First-principles data

TaScC₂ (R3̄m) was studied in PET-OMat-S (machine-learned potential), where its single-crystal elastic constant C44 equals 173.4 GPa, its ν_VRH equals 0.202, its longitudinal acoustic velocity (polycrystalline average) equals 7.228 km s⁻¹, its transverse sound velocity vt of the polycrystalline aggregate equals 4.419 km s⁻¹ and its θD from the mean sound velocity equals 638.4 K.
Ba₄Ge₃O₁₀ (I4/mmm) (ε_[110] = +1.5%, uniaxial) was studied in PET-MAD-S 1.6+D3(BJ) (machine-learned potential), where its wavenumber of the lowest-lying optical phonon at the Brillouin zone centre (negative if imaginary) equals 66.95 cm^-1.
Within r2SCAN+rVV10, CuZnSb (Cmcm) (remark: without LO-TO splitting) is found to have a highest optical phonon frequency at Γ of 240 cm^-1.
Zn₂BC₂ (I4/mmm) was studied in PET-OMat-S (machine-learned potential), where its single-crystal elastic constant C44 equals 26.48 GPa, its ν_VRH equals 0.377, its longitudinal acoustic velocity (polycrystalline average) equals 5.848 km s⁻¹, its transverse sound velocity vt of the polycrystalline aggregate equals 2.595 km s⁻¹ and its θD from the mean sound velocity equals 394.8 K.